First-principles data

Compound, Symmetry, Method, Result
Bi₂O₂(SeO₄), "Ccce, orthorhombic", r2SCAN, mean vibrational wavenumber of the Bi sublattice 94 cm-1; mean vibrational wavenumber of the Se sublattice 328 cm-1; mean vibrational wavenumber of the O sublattice 399 cm-1
Y₃NiAl₃Ge₂, "P6̄2m, hexagonal", r2SCAN, mean vibrational wavenumber of the Y sublattice 152 cm-1; mean vibrational wavenumber of the Ni sublattice 150 cm-1; mean vibrational wavenumber of the Al sublattice 239 cm-1; mean vibrational wavenumber of the Ge sublattice 160 cm-1
KMn(SeO₄)₂, "P1̄, triclinic", r2SCAN, mean vibrational wavenumber of the K sublattice 107 cm-1; mean vibrational wavenumber of the Mn sublattice 270 cm-1; mean vibrational wavenumber of the Se sublattice 332 cm-1; mean vibrational wavenumber of the O sublattice 441 cm-1
BaSrF4, P4/mmm, r2SCAN, mean vibrational wavenumber of the Ba sublattice 114 cm-1; mean vibrational wavenumber of the Sr sublattice 138 cm-1; mean vibrational wavenumber of the F sublattice 232 cm-1
In₃PO₄, "P6₃, hexagonal", r2SCAN, mean vibrational wavenumber of the In sublattice 75 cm-1; mean vibrational wavenumber of the P sublattice 610 cm-1; mean vibrational wavenumber of the O sublattice 448 cm-1
Mn₂SnS₆, "C2/m, monoclinic", r2SCAN+rVV10, mean vibrational wavenumber of the Mn sublattice 226 cm-1; mean vibrational wavenumber of the Sn sublattice 140 cm-1; mean vibrational wavenumber of the S sublattice 253 cm-1
Pt6Si5, P21/m, r2SCAN, mean vibrational wavenumber of the Pt sublattice 114 cm-1; mean vibrational wavenumber of the Si sublattice 310 cm-1
BiSb3Te6, R-3m, r2SCAN+rVV10, mean vibrational wavenumber of the Bi sublattice 69 cm-1; mean vibrational wavenumber of the Sb sublattice 87 cm-1; mean vibrational wavenumber of the Te sublattice 88 cm-1
ZnSeF, "C2, monoclinic", r2SCAN, mean vibrational wavenumber of the Zn sublattice 167 cm-1; mean vibrational wavenumber of the Se sublattice 152 cm-1; mean vibrational wavenumber of the F sublattice 266 cm-1
Cr2(SO4)3, R-3, r2SCAN+U, mean vibrational wavenumber of the Cr sublattice 311 cm-1; mean vibrational wavenumber of the S sublattice 697 cm-1; mean vibrational wavenumber of the O sublattice 531 cm-1
gadolinium scandium oxide, "Pnma, orthorhombic", r2SCAN, mean vibrational wavenumber of the Gd sublattice 127 cm-1; mean vibrational wavenumber of the Sc sublattice 302 cm-1; mean vibrational wavenumber of the O sublattice 399 cm-1
Cs2BeSe2, Cmmm, r2SCAN+rVV10, mean vibrational wavenumber of the Cs sublattice 51 cm-1; mean vibrational wavenumber of the Be sublattice 484 cm-1; mean vibrational wavenumber of the Se sublattice 101 cm-1
Rb₃CoO₂, "Pnma, orthorhombic", r2SCAN, mean vibrational wavenumber of the Rb sublattice 79 cm-1; mean vibrational wavenumber of the Co sublattice 192 cm-1; mean vibrational wavenumber of the O sublattice 315 cm-1
Y₂CoTiO₆, "P2₁/c, monoclinic", r2SCAN+U, mean vibrational wavenumber of the Y sublattice 177 cm-1; mean vibrational wavenumber of the Co sublattice 215 cm-1; mean vibrational wavenumber of the Ti sublattice 323 cm-1; mean vibrational wavenumber of the O sublattice 417 cm-1
D022 niobium trialuminide, -, r2SCAN, mean vibrational wavenumber of the Nb sublattice 209 cm-1; mean vibrational wavenumber of the Al sublattice 284 cm-1
BaHo₂PdO₅, "P4/mbm, tetragonal", r2SCAN, mean vibrational wavenumber of the Ba sublattice 104 cm-1; mean vibrational wavenumber of the Ho sublattice 136 cm-1; mean vibrational wavenumber of the Pd sublattice 217 cm-1; mean vibrational wavenumber of the O sublattice 388 cm-1
SrAl2Sb2O7, R32, r2SCAN, mean vibrational wavenumber of the Sr sublattice 118 cm-1; mean vibrational wavenumber of the Al sublattice 483 cm-1; mean vibrational wavenumber of the Sb sublattice 167 cm-1; mean vibrational wavenumber of the O sublattice 448 cm-1
Hg₂Mn₃O₈, "C2/m, monoclinic", r2SCAN+U, mean vibrational wavenumber of the Hg sublattice 90 cm-1; mean vibrational wavenumber of the Mn sublattice 335 cm-1; mean vibrational wavenumber of the O sublattice 451 cm-1
YCuHfS₄, "Imma, orthorhombic", r2SCAN, mean vibrational wavenumber of the Y sublattice 154 cm-1; mean vibrational wavenumber of the Cu sublattice 103 cm-1; mean vibrational wavenumber of the Hf sublattice 109 cm-1; mean vibrational wavenumber of the S sublattice 251 cm-1
iron sulfarsenide, "P2₁/c, monoclinic", r2SCAN, mean vibrational wavenumber of the Fe sublattice 295 cm-1; mean vibrational wavenumber of the As sublattice 203 cm-1; mean vibrational wavenumber of the S sublattice 352 cm-1
CrSe2, P63/mmc, r2SCAN+rVV10, arithmetic mean of the phonon frequencies 188 cm-1; Debye temperature ΘD based on the mean phonon frequency ⟨ω⟩ 361 K; maximum phonon gap 68 cm-1; ZPVE 35.0 meV/atom; gravimetric heat capacity at constant volume (298 K) 0.329 J/(g K)
pyrochlore erbium dititanate, -, r2SCAN, mean vibrational wavenumber of the Er sublattice 106 cm-1; mean vibrational wavenumber of the Ti sublattice 279 cm-1; mean vibrational wavenumber of the O sublattice 426 cm-1
Al₂Te₂Se, "Imm2, orthorhombic", r2SCAN+rVV10, mean vibrational wavenumber of the Al sublattice 289 cm-1; mean vibrational wavenumber of the Te sublattice 106 cm-1; mean vibrational wavenumber of the Se sublattice 128 cm-1
CuMnCr₄Se₈, "F4̄3m, cubic", r2SCAN, mean vibrational wavenumber of the Cu sublattice 129 cm-1; mean vibrational wavenumber of the Mn sublattice 180 cm-1; mean vibrational wavenumber of the Cr sublattice 212 cm-1; mean vibrational wavenumber of the Se sublattice 155 cm-1
MgHgS2, Pna21, r2SCAN, mean vibrational wavenumber of the Mg sublattice 256 cm-1; mean vibrational wavenumber of the Hg sublattice 56 cm-1; mean vibrational wavenumber of the S sublattice 237 cm-1
LaCoN3, P-1, r2SCAN, mean vibrational wavenumber of the La sublattice 114 cm-1; mean vibrational wavenumber of the Co sublattice 256 cm-1; mean vibrational wavenumber of the N sublattice 550 cm-1
paramontroseite VO2, Pnma, r2SCAN+U, mean vibrational wavenumber of the V sublattice 300 cm-1; mean vibrational wavenumber of the O sublattice 459 cm-1
GdBiO₄, "P2₁/c, monoclinic", r2SCAN, mean vibrational wavenumber of the Gd sublattice 129 cm-1; mean vibrational wavenumber of the Bi sublattice 156 cm-1; mean vibrational wavenumber of the O sublattice 397 cm-1
lutetium molybdate, "C2/c, monoclinic", r2SCAN, mean vibrational wavenumber of the Lu sublattice 122 cm-1; mean vibrational wavenumber of the Mo sublattice 286 cm-1; mean vibrational wavenumber of the O sublattice 454 cm-1
Ba₇Ge(BO₃)₆, "R3̄, rhombohedral", r2SCAN, mean vibrational wavenumber of the Ba sublattice 101 cm-1; mean vibrational wavenumber of the Ge sublattice 264 cm-1; mean vibrational wavenumber of the B sublattice 879 cm-1; mean vibrational wavenumber of the O sublattice 456 cm-1
La₂CuRhO₆, "R3̄, rhombohedral", r2SCAN, arithmetic mean of the phonon frequencies 289 cm-1; Debye temperature ΘD based on the mean phonon frequency ⟨ω⟩ 555 K; maximum phonon gap 30 cm-1; ZPVE 53.8 meV/atom; gravimetric heat capacity at constant volume (298 K) 0.382 J/(g K)
Mn₃TiO₈, "P6₃mc, hexagonal", r2SCAN+U, mean vibrational wavenumber of the Mn sublattice 340 cm-1; mean vibrational wavenumber of the Ti sublattice 293 cm-1; mean vibrational wavenumber of the O sublattice 484 cm-1